Calculated properties

Calculations on C54 TiSi2 with Mn substituted on Si sites at the (113) twin boundary (most stable site, solute coverage 1 atom/0.72 nm², axes ordered a < b < c) with DFT-r2SCAN yield a shortest Mn-Si distance from the solute of 2.27 Å, a shortest Mn-Ti distance from the solute of 2.46 Å, a Bader charge of the Mn solute of -0.52 e, a m_Hirshfeld of the Mn solute of 0.00 μ_B and a Mn solute Voronoi volume of 11.5 Å3.